We ran DFT (r2SCAN) on Ba3Nb2O7 in I4/mmm and found that its shear modulus is 70 GPa and its Young's modulus is 180 GPa.

When triclinic LiLa$_{2}$V$_{3}$O$_{6}$(CO$_{3}$)$_{2}$ in P$\bar{1}$, triclinic is calculated with DFT (r2SCAN), the shear modulus is 38 GPa and the Young's modulus is 99 GPa.

We ran r2SCAN+rVV10 on cubic Ca$_{3}$AsN and found that its shear modulus is 58 GPa and its Young's modulus is 136 GPa.

When monoclinic Sr$_{4}$Ni$_{2}$O$_{7}$ in C2/m, monoclinic is calculated with DFT (r2SCAN), the shear modulus is 60 GPa and the Young's modulus is 153 GPa.

We ran DFT (r2SCAN) on MgTiO2 in R-3m and found that its shear modulus is 137 GPa and its Young's modulus is 328 GPa.

When tetragonal Mn$_{4}$Al$_{2}$B$_{4}$PoO$_{12}$ in I$\bar{4}$2m, tetragonal is calculated with r2SCAN+U, the shear modulus is 56 GPa and the Young's modulus is 148 GPa.

When CuCr4VS8 in P3m1 is calculated with DFT (r2SCAN), the shear modulus is 51 GPa and the Young's modulus is 126 GPa.

We ran DFT (r2SCAN) on Al2V2O7 in P-1 (no spin) and found that its shear modulus is 127 GPa and its Young's modulus is 318 GPa.

When superfluorous phase B (Mg$_{10}$Si$_{3}$O$_{14}$F$_{4}$) is calculated with DFT (r2SCAN), the shear modulus is 99 GPa and the Young's modulus is 245 GPa.

We ran DFT (r2SCAN) on CoPt4Zn5 in P4/m and found that its shear modulus is 63.6 GPa and its Young's modulus is 171 GPa.

When monoclinic BaSrPb$_{2}$Sn$_{2}$ in P2/m, monoclinic is calculated with DFT (r2SCAN), the shear modulus is 19 GPa and the Young's modulus is 48 GPa.

When tetragonal VTcO$_{4}$ in I4$_{1}$md, tetragonal is calculated with r2SCAN+U, the shear modulus is 114.3 GPa and the Young's modulus is 298 GPa.

When wurtzite-derived BeSiN$_{2}$ is calculated with DFT (r2SCAN), the shear modulus is 188 GPa and the Young's modulus is 446 GPa.

We ran DFT (r2SCAN) on cubic HoRh$_{3}$B in Pm$\bar{3}$m, cubic and found that its shear modulus is 95.7 GPa and its Young's modulus is 247 GPa.

We ran DFT (r2SCAN) on hexagonal Ni$_{2}$Mo$_{3}$O$_{8}$ in P6$_{3}$mc, hexagonal and found that its shear modulus is 54 GPa and its Young's modulus is 148 GPa.

We ran DFT (PBEsol) on rhombohedral Ta$_{2}$NbCoP$_{2}$S$_{2}$ in R3m, rhombohedral and found that its shear modulus is 90 GPa and its Young's modulus is 234 GPa.

We ran DFT (r2SCAN) on orthorhombic V$_{2}$CrTcNiAlB$_{4}$ in Pmm2, orthorhombic and found that its shear modulus is 169 GPa and its Young's modulus is 416 GPa.

We ran DFT (r2SCAN) on LiGa2AsS2 in I-4m2 and found that its shear modulus is 30 GPa and its Young's modulus is 77 GPa.

When monoclinic Cu$_{2}$CdGeSe$_{2}$S$_{2}$ in C2, monoclinic is calculated with DFT (r2SCAN), the shear modulus is 27 GPa and the Young's modulus is 72 GPa.

We ran r2SCAN+U on triclinic Sr$_{3}$Cu$_{2}$Tc$_{3}$O$_{10}$ in P$\bar{1}$, triclinic and found that its shear modulus is 68 GPa and its Young's modulus is 179 GPa.

When LaCuTc2O6 in P42/nmc is calculated with r2SCAN+U, the shear modulus is 86 GPa and the Young's modulus is 225 GPa.

We ran DFT (PBEsol) on orthorhombic TaFeSi in Pnma, orthorhombic and found that its shear modulus is 130.5 GPa and its Young's modulus is 334 GPa.

When tetragonal FePd$_{2}$Au in P4/mmm, tetragonal is calculated with DFT (r2SCAN), the shear modulus is 66 GPa and the Young's modulus is 177 GPa.

We ran r2SCAN+U on TiW2O6 in P-1 and found that its shear modulus is 74 GPa and its Young's modulus is 199 GPa.

We ran DFT (r2SCAN) on CaCl2 in Pbcn and found that its shear modulus is 12 GPa and its Young's modulus is 32 GPa.

When orthorhombic Mn$_{2}$Pt in Immm, orthorhombic is calculated with DFT (r2SCAN), the shear modulus is 75 GPa and the Young's modulus is 191 GPa.

We ran r2SCAN+U on orthorhombic CuFeSc$_{2}$O$_{5}$ in Pna2$_{1}$, orthorhombic and found that its shear modulus is 64 GPa and its Young's modulus is 169 GPa.

When orthorhombic B$_{6}$As in Pmna, orthorhombic is calculated with DFT (r2SCAN), the shear modulus is 140 GPa and the Young's modulus is 325 GPa.

We ran DFT (r2SCAN) on orthorhombic Mg$_{2}$BeSi$_{3}$N$_{6}$ in Pna2$_{1}$, orthorhombic and found that its shear modulus is 127 GPa and its Young's modulus is 314 GPa.

When orthorhombic CuFeRh$_{2}$O$_{5}$ in Cmc2$_{1}$, orthorhombic is calculated with r2SCAN+U+rVV10, the shear modulus is 55 GPa and the Young's modulus is 148 GPa.

We ran DFT (r2SCAN) on monoclinic MnV$_{11}$N$_{6}$H$_{2}$ in Cm, monoclinic and found that its shear modulus is 144 GPa and its Young's modulus is 364 GPa.

When trigonal K$_{2}$NaMnH$_{6}$ in P$\bar{3}$m1, trigonal is calculated with DFT (r2SCAN), the shear modulus is 7 GPa and the Young's modulus is 18 GPa.